Computed values

Ru(acac)(a) → Ru(CH3C(O)CHC(CH2)O)(a) + H(a) over Ru(10-11), acac: acetylacetonate by harmonic transition-state theory on r2SCAN+rVV10//rev-vdW-DF2 (remark: the same calculation in rev-vdW-DF2 missed its lab check on barriers; close to its periodic image, so may depend on the cell's size) => log10(k_f/s⁻¹) at 200 °C 12.6, log10(k_f/s⁻¹) at 300 °C 12.7, log10(k_f/s⁻¹) at 400 °C 12.7
decomposition of chemisorbed or physisorbed RuH(PF3)3 to surface-bound Ru(PF3)3 and H on Al/Ru-terminated RuAl(110) by harmonic transition-state theory on rev-vdW-DF2 (remark: this method missed its lab check on barriers; the saddle has no imaginary mode on a rigid slab) => log10(k_f/s⁻¹) at 200 °C 12.8, log10(k_f/s⁻¹) at 300 °C 12.8, log10(k_f/s⁻¹) at 400 °C 12.8, lg(k_rev/s⁻¹) at 300 °C, site-normalised, unit coverages 11.1
the reaction Zr(C2H5)Cl3* + H* → ZrCl3* + C2H6* on Al-terminated D023-ZrAl3(110) by harmonic transition-state theory on r2SCAN+rVV10//rev-vdW-DF2 (remark: the same calculation in rev-vdW-DF2 missed its lab check on barriers; the saddle is only one stage's, and another may be higher; DFT didn't follow the whole path) => log10 of the forward rate constant in site⁻¹ s⁻¹ at 200 °C and unit coverages 4.5, log10 of the forward rate constant in site⁻¹ s⁻¹ at 300 °C and unit coverages 6.1, log10 of the forward rate constant in site⁻¹ s⁻¹ at 400 °C and unit coverages 7.2, lg(k_rev/s⁻¹) at 300 °C, site-normalised, unit coverages 7.5
elementary step PtF4* + * → PtF3* + F* on Pt(111) by harmonic transition-state theory on RPBE//rev-vdW-DF2 => log10(k_f/s⁻¹) at 200 °C 5.6, log10(k_f/s⁻¹) at 300 °C 6.9, log10(k_f/s⁻¹) at 400 °C 7.8, lg(k_rev/s⁻¹) at 300 °C, site-normalised, unit coverages 5.5
cleavage of CH3NCH* into CH2NCH* and H* on Al/Cu-terminated η2-CuAl(001) (setting with b shortest and a longest) by harmonic transition-state theory on r2SCAN+rVV10//rev-vdW-DF2 (remark: the same calculation in rev-vdW-DF2 missed its lab check on barriers; the barrier may be too low, as DFT didn't follow the whole path) => log10(k_f/s⁻¹) at 200 °C 0.8, log10(k_f/s⁻¹) at 300 °C 2.8, log10(k_f/s⁻¹) at 400 °C 4.2, lg(k_rev/s⁻¹) at 300 °C, site-normalised, unit coverages 7.0
SiH2Cl2(ads) → SiHCl2(ads) + H(ads) on RhSi(011) (MnP structure, b < a < c), Si termination, Si precoverage 12.6 nm⁻², 1.58 nm² of surface per periodic cell by harmonic transition-state theory on r2SCAN+rVV10//rev-vdW-DF2 (remark: the same calculation in rev-vdW-DF2 missed its lab check on clean surfaces' barriers; the search may have missed a lower arrangement of the layer) => log10(k_f/s⁻¹) at 200 °C 7.5, log10(k_f/s⁻¹) at 300 °C 8.1, log10(k_f/s⁻¹) at 400 °C 8.6, lg(k_rev/s⁻¹) at 300 °C, site-normalised, unit coverages 0.4, log10 γ at 300 °C, γ = reaction probability per gas-surface collision -4.2
O2* → 2 O* over amidinate-covered Ir(111) at a Me-amd density of 2.5 nm⁻², 1.61 nm² cell, Me-amd: N,N'-dimethylacetamidinate by harmonic transition-state theory on rev-vdW-DF2 (remark: this method missed its lab check on clean surfaces' barriers; an adsorbed state may be short-lived) => log10(k_f/s⁻¹) at 200 °C 12.6, log10(k_f/s⁻¹) at 300 °C 12.7, log10(k_f/s⁻¹) at 400 °C 12.7
elementary step CHOH* + * → HCO* + H* on Rh(100) by harmonic transition-state theory on r2SCAN+rVV10//rev-vdW-DF2 (remark: the same calculation in rev-vdW-DF2 missed its lab check on barriers; further bonds break past the saddle) => log10(k_f/s⁻¹) at 200 °C 8.9, log10(k_f/s⁻¹) at 300 °C 9.7, log10(k_f/s⁻¹) at 400 °C 10.2, lg(k_rev/s⁻¹) at 300 °C, site-normalised, unit coverages 1.5
SiH2Cl2* → SiH2Cl* + Cl* step on a NiSi(111) slab with Ni/Si termination and 0.6 iPr-dad per nm² already adsorbed, 1.54 nm² cell, iPr-dad: 1,4-diisopropyl-1,4-diazabutadiene by harmonic transition-state theory on optB88-vdW//rev-vdW-DF2 (remark: the same calculation in rev-vdW-DF2 missed its lab check on clean surfaces' barriers; the path may rise further; only an estimate, as no saddle converged) => log10(k_f/s⁻¹) at 200 °C 9.1, log10(k_f/s⁻¹) at 300 °C 9.6, log10(k_f/s⁻¹) at 400 °C 9.9, lg(k_rev/s⁻¹) at 300 °C, site-normalised, unit coverages -2.4, log10 γ (reaction probability per gas-phase collision with the surface, no blocking by the layer, 300 °C) -1.4
reaction MoHCp(CO)3* → MoH(CO)3* + (Cp)* on Mo(110) precovered with 9.1 NH per nm², 1.75 nm² of surface per periodic cell by harmonic transition-state theory on optB88-vdW//rev-vdW-DF2 (remark: the same calculation in rev-vdW-DF2 missed its lab check on clean surfaces' barriers; an adsorbed state may be short-lived; it may split as it lands; the layer has a lower arrangement that the search missed; the barrier may be far too high, as the path may not begin at the reactant's lowest pose; only an estimate, as no saddle converged; may be too fast, as any rise to the separated fragments isn't counted) => log10(k_f/s⁻¹) at 200 °C -16.1, log10(k_f/s⁻¹) at 300 °C -10.6, log10(k_f/s⁻¹) at 400 °C -6.8
reaction Al(dmap)Cl2* → AlCl2* + dmap* on Al/Cu-terminated θ-CuAl2(101), dmap: 1-dimethylamino-2-propoxide by harmonic transition-state theory on rev-vdW-DF2 (remark: this method missed its lab check on barriers) => log10(k_f/s⁻¹) at 200 °C -1.0, log10(k_f/s⁻¹) at 300 °C 1.5, log10(k_f/s⁻¹) at 400 °C 3.4, lg(k_rev/s⁻¹) at 300 °C, site-normalised, unit coverages 5.9, log10 γ at 300 °C, γ = reaction probability per gas-surface collision -2.2
surface step WOCl4* + H* → WOCl3* + HCl* on Si-terminated tetragonal WSi2(112) with 7.2 H per nm² already adsorbed, 1.24 nm² of surface per periodic cell by harmonic transition-state theory on RPBE//rev-vdW-DF2 (remark: the layer rearranges into a higher form than its reference, and a lower one may exist; the barrier may be too high, as the path starts above the reactants' lowest state; the barrier may be too low, as DFT didn't follow the whole path; DFT didn't follow the whole path; may be too fast, as any rise to the separated fragments isn't counted; further bonds break past the saddle) => log10 of the forward rate constant in site⁻¹ s⁻¹ at 200 °C and unit coverages -7.8, log10 of the forward rate constant in site⁻¹ s⁻¹ at 300 °C and unit coverages -4.1, log10 of the forward rate constant in site⁻¹ s⁻¹ at 400 °C and unit coverages -1.5
Ni adatom formation via Ni(CH3N(CH3)CH2C(CH3)O)* → Ni* + CH3N(CH3)CH2C(CH3)O* on the Al-terminated (10-11) face of Ni2Al3 by harmonic transition-state theory on rev-vdW-DF2 (remark: this method missed its lab check on barriers; the saddle has no imaginary mode on a rigid slab; an earlier saddle may be higher) => log10(k_f/s⁻¹) at 200 °C 3.9, log10(k_f/s⁻¹) at 300 °C 5.3, log10(k_f/s⁻¹) at 400 °C 6.3
reaction NH* → H* + N* on Al/Co-terminated CoAl(110) precovered with 6.6 Al(CH3) per nm², 0.91 nm² of surface per periodic cell by harmonic transition-state theory on optB88-vdW//rev-vdW-DF2 (remark: the same calculation in rev-vdW-DF2 missed its lab check on clean surfaces' barriers; an adsorbed state may be short-lived; the barrier may be too high, as the path starts above the reactants' lowest state; the layer rearranges into a higher form than its reference, and a lower one may exist) => log10(k_f/s⁻¹) at 200 °C -5.7, log10(k_f/s⁻¹) at 300 °C -2.3, log10(k_f/s⁻¹) at 400 °C 0.1
Co(CH2CHCH2)(CO)3* dissociation to Co(CH2CHCH)(CO)3* + H* on the (111) face of Si-terminated CoSi2 carrying 5.4 CH3 per nm², 1.49 nm² of surface per periodic cell by harmonic transition-state theory on rev-vdW-DF2 (remark: this method missed its lab check on clean surfaces' barriers; the surface itself rearranges; may be too fast, as any rise to the separated fragments isn't counted) => log10(k_f/s⁻¹) at 200 °C 0.2, log10(k_f/s⁻¹) at 300 °C 2.4, log10(k_f/s⁻¹) at 400 °C 4.0
reaction Al(C2H5)3* → Al(C2H5)2* + C2H5* on Al/Sc-terminated Al3Sc(111) precovered with 2.5 (MeCp) per nm², 2.03 nm² of surface per periodic cell by harmonic transition-state theory on r2SCAN+rVV10//rev-vdW-DF2 (remark: the same calculation in rev-vdW-DF2 missed its lab check on clean surfaces' barriers; the surface itself rearranges; the layer rearranges into a higher form than its reference, and a lower one may exist; may include a further rebuilding of the surface; may be too fast, as any rise to the separated fragments isn't counted) => log10(k_f/s⁻¹) at 200 °C -0.1, log10(k_f/s⁻¹) at 300 °C 1.7, log10(k_f/s⁻¹) at 400 °C 3.0
reaction NiCp(NO)* → Ni(Cp)* + NO* on Ni-terminated δ-Ni2Si(100) (axes b < a < c) precovered with 22.9 Ni per nm², 1.05 nm² of surface per periodic cell by harmonic transition-state theory on rev-vdW-DF2 (remark: this method missed its lab check on clean surfaces' barriers; the barrier may be too high, as the path starts above the reactants' lowest state; the program warned about an electronic state; only an estimate, as no saddle converged; may be too fast, as any rise to the separated fragments isn't counted) => log10(k_f/s⁻¹) at 200 °C 9.2, log10(k_f/s⁻¹) at 300 °C 9.9, log10(k_f/s⁻¹) at 400 °C 10.4, log10 γ at 300 °C, γ = reaction probability per gas-surface collision 0.0
Al(C2H5)3* dissociation to Al(C2H5)2* and C2H5* on Al–Rh-terminated RhAl(110) with an adlayer of 15.8 Al atoms nm⁻², 1.01 nm² of surface per periodic cell by harmonic transition-state theory on rev-vdW-DF2 (remark: this method missed its lab check on clean surfaces' barriers; the surface itself rearranges; may be too fast, as any rise to the separated fragments isn't counted) => log10(k_f/s⁻¹) at 200 °C 12.7, log10(k_f/s⁻¹) at 300 °C 12.7, log10(k_f/s⁻¹) at 400 °C 12.7, log10 γ at 300 °C, γ = reaction probability per gas-surface collision 0.0
Ta–F bond cleavage in TaF* on Si-terminated TaSi2(10-12) precovered to 2.6 SiCl per nm², 1.53 nm² of surface per periodic cell by harmonic transition-state theory on rev-vdW-DF2 (remark: this method missed its lab check on clean surfaces' barriers) => log10(k_f/s⁻¹) at 200 °C -4.7, log10(k_f/s⁻¹) at 300 °C -1.8, log10(k_f/s⁻¹) at 400 °C 0.3, lg(k_rev/s⁻¹) at 300 °C, site-normalised, unit coverages 10.8
step H2O* + I* → HI* + OH* on NiAl(100) with Al termination by harmonic transition-state theory on rev-vdW-DF2 (remark: this method missed its lab check on barriers; a lower minimum lies just before the saddle; no saddle was found on the path) => log10 of the forward rate constant in site⁻¹ s⁻¹ at 200 °C and unit coverages 5.0, log10 of the forward rate constant in site⁻¹ s⁻¹ at 300 °C and unit coverages 6.5, log10 of the forward rate constant in site⁻¹ s⁻¹ at 400 °C and unit coverages 7.6
the reaction SiH4* → SiH3* + H* on Si-terminated NbSi2(10-12) precovered with 16.3 F per nm², 1.53 nm² cell by harmonic transition-state theory on optB88-vdW//rev-vdW-DF2 (remark: the same calculation in rev-vdW-DF2 missed its lab check on clean surfaces' barriers; the surface itself rearranges; it may split as it lands; the layer has a lower arrangement that the search missed; the layer rearranges into a higher form than its reference, and a lower one may exist; may include a further rebuilding of the surface) => log10(k_f/s⁻¹) at 200 °C -6.5, log10(k_f/s⁻¹) at 300 °C -3.4, log10(k_f/s⁻¹) at 400 °C -1.3
SiBr2I2(ads) → SiBrI2(ads) + Br(ads) on HfSi(210) (Si termination, b < c < a setting) by harmonic transition-state theory on r2SCAN+rVV10//rev-vdW-DF2 (remark: the same calculation in rev-vdW-DF2 missed its lab check on barriers; an adsorbate has partly split; it probably has a faster way to split) => log10(k_f/s⁻¹) at 200 °C 10.2, log10(k_f/s⁻¹) at 300 °C 10.6, log10(k_f/s⁻¹) at 400 °C 10.8
decomposition of SiCl3CH3* into SiCl2CH3* and Cl* over the Mo/Si-terminated (110) facet of MoSi2 in its tetragonal phase by harmonic transition-state theory on optB88-vdW//rev-vdW-DF2 (remark: the same calculation in rev-vdW-DF2 missed its lab check on barriers; the saddle has no imaginary mode on a rigid slab) => log10(k_f/s⁻¹) at 200 °C 7.5, log10(k_f/s⁻¹) at 300 °C 8.4, log10(k_f/s⁻¹) at 400 °C 9.0, lg(k_rev/s⁻¹) at 300 °C, site-normalised, unit coverages 5.1, log10 γ at 300 °C, γ = reaction probability per gas-surface collision 0.0
SiH4(ads) → SiH3(ads) + H(ads) on C54-TiSi2(131) (Si/Ti termination, a < b < c) by harmonic transition-state theory on optB88-vdW//rev-vdW-DF2 (remark: the same calculation in rev-vdW-DF2 missed its lab check on barriers) => log10(k_f/s⁻¹) at 200 °C 12.6, log10(k_f/s⁻¹) at 300 °C 12.7, log10(k_f/s⁻¹) at 400 °C 12.8, lg(k_rev/s⁻¹) at 300 °C, site-normalised, unit coverages 8.2, log10 γ at 300 °C, γ = reaction probability per gas-surface collision 0.0